We ran r2SCAN+rVV10 on KCeNpS4 (Imma) and found that its enthalpy of formation is -1.94 eV/atom.